Compound & Space group & System & Functional & Remark & Result & expt. \\
\hline
Re2N & P-31m & - & r2SCAN & - & ΔHf 0.39 eV atom⁻¹ & Re2N (phase not stated): formation enthalpy = 4.1 kJ/mol (298 K) \\
Zr5GeSb3 & P63/mcm & - & r2SCAN & - & density 7.77 g/cc; energy relative to competing phases -21 meV atom⁻¹; cohesive energy Ec 5.32 eV atom⁻¹; density of states at the Fermi level 0.49 per eV per atom & - \\
spinel tin nitride & - & - & r2SCAN & - & atomic volume 13.2 Å3/atom & - \\
Mg3Ga2S6 & R3 & (11-23) surface & r2SCAN & - & γ_surf 0.55 J/m2 & - \\
Ti2ZnGe3 & Amm2 & - & PBEsol & - & ΔHf -0.47 eV atom⁻¹ & - \\
ZrVF6 & Fm-3m & temperature: 300 & Boltzmann equation in the hybrid HSE06 & - & mean ratio of phonon linewidth to phonon frequency at room temperature from the Boltzmann equation with HSE06 force constants 4.40 %; HSE06 BTE fraction of phonon thermal conductivity arising from intermode tunneling at room temperature 12.00 % & - \\
Sc2Mg3Os & P4/mmm & - & the bands' velocities (r2SCAN, with PBEsol's spin-orbit correction) & - & plasma frequency (r2SCAN, with any SOC correction) 4.75 eV & - \\
InGaTe3 & Cc & - & r2SCAN & - & density 5.44 g/cc; energy relative to competing phases 3 meV atom⁻¹; cohesive energy Ec 2.84 eV atom⁻¹ & - \\
ordered HgTe0.75S0.25 & P-4m2 & - & r2SCAN+rVV10 & - & density 7.82 g/cc; energy relative to competing phases 30 meV atom⁻¹; cohesive energy Ec 1.85 eV atom⁻¹; density of states at the Fermi level 0.01 per eV per atom & - \\
Hf4TiC5 & I4/m & - & r2SCAN with the coupling to phonons & - & electronic specific heat coefficient γ calculated with r2SCAN 3.48 mJ/(mol K²) & - \\
LiY4Mg3 & R-3m & - & r2SCAN & - & elastic shear modulus 21 GPa; E-modulus 55 GPa & - \\
Y2GaTe & Cmcm & - & HSE06 & - & magnetization M 0.00 μB/atom & - \\
Ga4P3N & Amm2 & - & r2SCAN+rVV10 & - & atomic volume 17.7 Å3/atom & - \\
Hf4NbN5 & I4/m & - & r2SCAN & - & elastic shear modulus 161 GPa; E-modulus 406 GPa & - \\
InWO4 & P-1 & - & r2SCAN & - & magnetization M 0.00 μB/atom & - \\
cesium ruthenate & Pnma & - & r2SCAN & - & largest atomic magnetic moment 0.79 Bohr magnetons; saturation magnetic polarisation Js 0.00 T; energy of the lowest non-ferromagnetic order relative to the ferromagnetic state -2 meV per magnetic atom & - \\
Er2Mo2Si2C & C2/m & - & r2SCAN & - & ρph(300 K) along the most conductive axis 34.47 micro-ohm cm & - \\
NiMn2Te4 & Fd-3m & double counting: fixed, kelvin: 600, wavelength: 532 & r2SCAN+DMFT at 600 K with no U on the anions and a fixed double counting, paramagnetic, from the conductivity under 0.5 eV & - & plasma energy from the DMFT conductivity integrated up to 0.5 eV 3.34 eV & - \\
Y8P3S4 & C2/m & - & r2SCAN & - & elastic shear modulus 58 GPa; E-modulus 142 GPa & - \\
Ba6ThO8 & Fm-3m & - & r2SCAN, of the electrons alone, at long wavelengths & - & RI 1.890; birefringence 0.000 & - \\
In5Te & P-1 & (101) surface & r2SCAN+rVV10 & - & γ_surf 0.47 J/m2 & - \\
MgAuF5 & P-1 & - & r2SCAN & - & elastic shear modulus 22 GPa; E-modulus 56 GPa & - \\
zircon-type NbBO4 & - & - & TASK & - & theoretical smallest vertical gap minus fundamental gap at the TASK level 0.02 eV & - \\
spinel nickel germanate & - & - & Boltzmann equation in r2SCAN+U & without scattering by spins & r2SCAN+U Boltzmann-transport phonon thermal conductivity anisotropy factor (highest/lowest direction) at room temperature 1.00; lowest directional κL at room temperature (r2SCAN+U, phonon BTE) 36.94 W/mK; κl,avg (300 K, phonon BTE, r2SCAN+U) 36.94 W/mK; κl,avg at room temperature and grain size d = 20 nm from r²SCAN+U 7.82 W/mK & - \\